Computed values

We ran r2SCAN meta-GGA on Ca8ZnSn2 (C2/m) and found that its modulus of rigidity is 15.0 GPa, its modulus of elasticity is 37.9 GPa, its Poisson ratio is 0.26, its mass density is 2.89 g/cm^3, its bulk modulus (K) is 24.8 GPa and its universal anisotropy index (5G_V/GR + KV/KR − 6) is 2.1.
We ran r2SCAN meta-GGA on Sc2Pd4InSn (R-3m) and found that its modulus of rigidity is 41.6 GPa, its modulus of elasticity is 113 GPa, its Poisson ratio is 0.36, its mass density is 8.92 g/cm^3, its bulk modulus (K) is 135 GPa and its universal anisotropy index (5G_V/GR + KV/KR − 6) is 1.8.
When C22H30N2O12 (P-1) is calculated with r2SCAN+rVV10, the modulus of rigidity is 8.9 GPa, the modulus of elasticity is 23.3 GPa, the Poisson ratio is 0.31, the mass density is 1.55 g/cm^3, the bulk modulus (K) is 16.6 GPa and the universal anisotropy index (5G_V/GR + KV/KR − 6) is 8.2.
We ran r2SCAN meta-GGA on ordered Ba0.25Sr0.75Al2 (R3m) and found that its modulus of rigidity is 37.3 GPa, its modulus of elasticity is 89.4 GPa, its Poisson ratio is 0.20, its mass density is 3.55 g/cm^3, its bulk modulus (K) is 49.3 GPa and its universal anisotropy index (5G_V/GR + KV/KR − 6) is 0.00.
When Ti3P (I-4) is calculated with r2SCAN meta-GGA, the modulus of rigidity is 91.1 GPa, the modulus of elasticity is 228 GPa, the Poisson ratio is 0.25, the mass density is 4.72 g/cm^3, the bulk modulus (K) is 153 GPa and the universal anisotropy index (5G_V/GR + KV/KR − 6) is 0.04. As measured, Ti3P (P42/n) has a density of 4.64 g/cm³ (X-ray).
We ran r2SCAN meta-GGA on MnPd6Pt5 (Cmmm) and found that its modulus of rigidity is 65.3 GPa, its modulus of elasticity is 178 GPa, its Poisson ratio is 0.36, its mass density is 15.4 g/cm^3, its bulk modulus (K) is 211 GPa and its universal anisotropy index (5G_V/GR + KV/KR − 6) is 0.89.
When ScZrCoRu (P4mm) is calculated with r2SCAN meta-GGA, the modulus of rigidity is 74.6 GPa, the modulus of elasticity is 190 GPa, the Poisson ratio is 0.27, the mass density is 7.45 g/cm^3, the bulk modulus (K) is 140 GPa and the universal anisotropy index (5G_V/GR + KV/KR − 6) is 0.21.
When La2O (P4/mmm) is calculated with r2SCAN meta-GGA, the modulus of rigidity is 29.1 GPa, the modulus of elasticity is 77.2 GPa, the Poisson ratio is 0.33, the mass density is 7.05 g/cm^3, the bulk modulus (K) is 73.7 GPa and the universal anisotropy index (5G_V/GR + KV/KR − 6) is 0.37.
When Hf3Zn2Al4 (C2/m) is calculated with r2SCAN meta-GGA, the modulus of rigidity is 90.0 GPa, the modulus of elasticity is 217 GPa, the Poisson ratio is 0.21, the mass density is 8.38 g/cm^3, the bulk modulus (K) is 123 GPa and the universal anisotropy index (5G_V/GR + KV/KR − 6) is 0.16.
When Fe5B3 (I4/mcm) is calculated with r2SCAN meta-GGA, the modulus of rigidity is 149 GPa, the modulus of elasticity is 367 GPa, the Poisson ratio is 0.23, the mass density is 7.22 g/cm^3, the bulk modulus (K) is 226 GPa and the universal anisotropy index (5G_V/GR + KV/KR − 6) is 0.16.
When TaNiS5 (Cmcm) is calculated with r2SCAN+rVV10, the modulus of rigidity is 20.9 GPa, the modulus of elasticity is 54.5 GPa, the Poisson ratio is 0.30, the mass density is 5.13 g/cm^3, the bulk modulus (K) is 34.0 GPa and the universal anisotropy index (5G_V/GR + KV/KR − 6) is 8.5.
When L21 Ru2TiGa is calculated with r2SCAN meta-GGA, the modulus of rigidity is 98.6 GPa, the modulus of elasticity is 259 GPa, the Poisson ratio is 0.31, the mass density is 9.54 g/cm^3, the bulk modulus (K) is 232 GPa and the universal anisotropy index (5G_V/GR + KV/KR − 6) is 0.11.